[DFT (r2SCAN)] InGaZnO₄ in the amorphous state, In atom (bonded to 5 O; 2.64 Å from the defect) at an O vacancy holding two H (charge +2; as one H on metal and a hydroxyl; the missing O was bonded to 2 Ga and 1 Zn; nearest metals Ga at 2.0 Å, Zn at 2.1 Å, Ga at 2.5 Å, Ga at 3.1 Å and In at 3.4 Å) (remark: not checked against measurements; a learned potential made the glass; without the cell's charged background, about 0.2 eV higher per unit of positive charge; with the core hole its sign may differ): initial-state In 1s core-level binding energy shift relative to the In average in the defect-free film = 0.32 eV, initial-state chemical shift of the In 1s XPS binding energy from the same atom's defect-free value = 0.52 eV
[DFT (r2SCAN)] a-In–Ga–Zn–O with cation ratio In:Ga:Zn = 10:1:1, In atom (bonded to 5 O; to 6 O without the defect; 2.59 Å from the defect) at interstitial H (charge +1; as a hydroxyl; nearest metals In at 2.6 Å, In at 2.6 Å, In at 3.0 Å, In at 3.1 Å and In at 3.2 Å) (remark: not checked against measurements; a learned potential made the glass; includes a lasting rearrangement of the glass; without the cell's charged background, about 0.2 eV higher per unit of positive charge; with the core hole its sign may differ): initial-state In 1s core-level binding energy shift relative to the In average in the defect-free film = -0.02 eV, initial-state chemical shift of the In 1s XPS binding energy from the same atom's defect-free value = -0.04 eV
[DFT (r2SCAN)] In₂O₃ in the amorphous state, In atom (bonded to 5 O; to 6 O without the defect; 2.36 Å from the defect) at an O vacancy (charge +2; the missing O was bonded to 3 In; nearest metals In at 2.2 Å, In at 2.4 Å, In at 2.6 Å, In at 3.2 Å and In at 3.6 Å) (remark: not checked against measurements; a learned potential made the glass; without the cell's charged background, about 0.2 eV higher per unit of positive charge; with the core hole its sign may differ): initial-state In 1s core-level binding energy shift relative to the In average in the defect-free film = 0.10 eV, initial-state chemical shift of the In 1s XPS binding energy from the same atom's defect-free value = 0.45 eV
[DFT (r2SCAN)] a-In–Ga–Zn–O with cation ratio In:Ga:Zn = 2:1:1, In atom (bonded to 6 O; 2.53 Å from the defect) at interstitial H (charge -1; as a hydroxyl; nearest metals In at 2.5 Å, Zn at 2.5 Å, In at 2.6 Å, In at 2.6 Å and Zn at 2.7 Å) (remark: not checked against measurements; a learned potential made the glass; metals trap two of the electrons, and in HSE06 such forms are almost never as stable as charge +1; without the cell's charged background, about 0.2 eV higher per unit of positive charge; with the core hole its sign may differ): initial-state In 1s core-level binding energy shift relative to the In average in the defect-free film = 0.30 eV, initial-state chemical shift of the In 1s XPS binding energy from the same atom's defect-free value = -0.07 eV